Formula, System, Theory, Remark, "Adatom-site segregation energy from layer 6, negative if favorable [eV]", "E_seg, 6th atomic layer → surface-layer site below an adatom, negative if favorable [eV]", "Segregation energy L6 → L1 (3-fold), negative = favourable [eV]", "Subsurface segregation energy from layer 6 to layer 2, negative if favored [eV]", "E_seg(6→3), negative = favourable [eV]"
clean Si(111)-2×2 with adatoms, "neutral Te atom on Si's site, 1.54 nm² cell", RPBE//r²SCAN+rVV10, r2SCAN+rVV10 missed its lab check; includes a rearrangement of the surface, -2.93, -1.96, -2.34, -1.02, -0.69